rhombohedral MgCdSSe (space group R3m) was studied in r2SCAN, where its formation energy per atom equals -1.17 eV per atom.

orthorhombic CsTlCu2Cl4 (space group I222) was studied in BEEF-vdW, where its formation energy per atom equals -1.16 eV per atom.

Within r2SCAN, rhombohedral Cd3Al2Te6 (space group R3) (at the lattice parameters of Zn3Al2Te6) is found to have a static dielectric constant of 9.7.

Within PBEsol, orthorhombic Al4PAs3 (space group Pmm2) is found to have a calculated smallest valence-to-conduction band gap at the same k-point of 1.304 eV.

monoclinic Sr6Te2S3Se (space group C2) was studied in r2SCAN, where its mean atomic volume equals 31.4 Å3/atom.

Sr2CuZn (space group R3m) was studied in PBEsol, where its bulk modulus equals 23 GPa.

monoclinic KCu3O2 (space group P2) was studied in r2SCAN, where its me* equals 1.15 mₑ.

tetragonal Cu2HgPbS4 (space group I-42m) (at 1 gigapascals) was studied in r2SCAN, where its relative change in volume ΔV/V0 equals -1.476 %.

gamma′-Ni3Al (under biaxial strain of -0.8% in the (001) plane) was studied in r2SCAN, where its mass density equals 7.742 g/cm³, its mean NN distance equals 2.473 Å, its minimum distance from Ni to its nearest neighbors equals 2.473 Å, its longest Ni bond length in the first coordination shell equals 2.495 Å and its strain along the (001) plane normal equals 0.952 %. As measured, unstrained Ni3Al (L12, Pm-3m) has a density of 7.4 g/cm³.

tetragonal BaAuGe3 (space group I4mm) was studied in r2SCAN, where its electron-phonon resistivity at 300 K equals 20.7 μΩ·cm.

Within r²SCAN+D3(BJ)-ATM, triclinic NbS2Br2 (space group P-1) is found to have a calculated smallest valence-to-conduction band gap at the same k-point of 1.769 eV.

monoclinic ScO2 (space group C2/m) (-1.5% [100] uniaxial strain) was studied in PET-OMat-S+D3(BJ) (machine-learned potential), where its lowest Γ-point phonon frequency excluding acoustic modes (imaginary reported as negative) equals 188.9 1/cm.

TiZrGe (space group I4/mmm) was studied in r2SCAN, where its mean atomic volume equals 18.3 Å3/atom.

WC-type ZrSe (space group P-6m2) was studied in HSE06 (remark: without LO-TO splitting), where its highest-frequency Γ mode without LO–TO splitting equals 245 1/cm.

Within HSE06, rhombohedral InGaAl2P4 (space group R3m) is found to have a calculated smallest valence-to-conduction band gap at the same k-point of 2.220 eV.

Within OFR2, AlB2-type ScZn2 (under biaxial strain of -1% in the (0001) plane) is found to have an average DOS within approximately ±0.2 eV of the Fermi level of 0.612 states/eV per atom, a mean carrier speed at the Fermi energy of 5.085 10⁵ m/s, a total energy per atom referenced to zero strain of 1.917 meV per atom and a mean in-plane normal stress in the tension-positive convention of -2.185 GPa.

Within r2SCAN, rhombohedral LaCoH6 (space group R-3m) (under biaxial strain of -0.5% in the (0001) plane) is found to have a strain along the (0001) plane normal of 0.310 %.

Bi2S2Se (space group R3m) was studied in MACE-MPA-0+D3(BJ) (machine-learned potential), where its formation energy per atom equals -0.48 eV per atom.

Within PBEsol, tetragonal SrZn2P2 (space group I4/mmm) is found to have an elastic stiffness coefficient c44 of 9.52 GPa, a Voigt-Reuss-Hill Poisson ratio ν_VRH of 0.335, a longitudinal wave speed cL in a polycrystal of 4.463 km s⁻¹, a transverse wave speed cT in a polycrystalline solid of 2.221 km s⁻¹ and a θD from elastic constants of 276.8 K.

Within HSE06, trigonal In2CCl2 (space group P-3m1) is found to have a calculated energy band gap of 0.76 eV.

Within PBEsol, trigonal Mg2B (space group P-3m1) is found to have an average DOS within approximately ±0.2 eV of the Fermi level of 0.317 states/eV per atom, a modulus of rigidity (Hill average) of 39.70 GPa, an E_VRH of 99.24 GPa, an elastic stiffness coefficient c11 of 180.4 GPa, an elastic stiffness coefficient c12 of 30.50 GPa and an elastic stiffness coefficient c13 of 23.73 GPa.

hexagonal Ni6Ge2Si (space group P-6) was studied in PBEsol (remark: without LO-TO splitting), where its highest-frequency Γ mode without LO–TO splitting equals 386 1/cm.

orthorhombic HfB (space group Cmcm) was studied in r2SCAN (remark: without LO-TO splitting), where its highest-frequency Γ mode without LO–TO splitting equals 614 1/cm.

rock-salt BaO (at 8 gigapascals) was studied in HSE06, where its calculated energy band gap equals 3.02 eV. Measurements on BaO (rocksalt, Fm-3m) at ambient pressure find a band gap of 4.0 eV.

In2Ga2S3Se (space group R3m) (+2% biaxial strain in the (0001) plane) was studied in HSE06+D3(BJ), where its lowest Γ-point phonon frequency excluding acoustic modes (imaginary reported as negative) equals 24.73 1/cm.

rhombohedral ScRbO2 (space group R-3m) was studied in DD-PBE0, where its calculated energy band gap equals 2.97 eV.

rhombohedral BiInF6 (space group R-3) was studied in r2SCAN, where its θD from elastic constants equals 199.3 K.

Within HSE06, tetragonal SrPdCuGe2 (space group I-4m2) is found to have a bulk modulus of 81 GPa.

Within PBEsol, rhombohedral Li3AgCl4 (space group R3m) (under biaxial strain of +2% in the (0001) plane) is found to have a total energy per atom referenced to zero strain of 1.798 meV per atom and a mean in-plane normal stress in the tension-positive convention of 0.666 GPa.

tetragonal Cs4TlICl4 (space group I4/m) was studied in optB88-vdW (remark: doubtful: it includes the strain energy of another functional's geometry), where its formation energy per atom equals -1.94 eV per atom.

ZnCd5S4Se2 (space group Cm) was studied in PBEsol, where its bulk modulus equals 60 GPa.

Within r2SCAN, V3Cr (space group P4/mmm) (on the lattice of Ta3Cr) (remark: doubtful) is found to have an average DOS within approximately ±0.2 eV of the Fermi level of 1.158 states/eV per atom, a mean carrier speed at the Fermi energy of 2.661 10⁵ m/s, a spin polarization ratio near the Fermi energy of -1.43 % and a maximum local spin moment of 2.838 μ_B.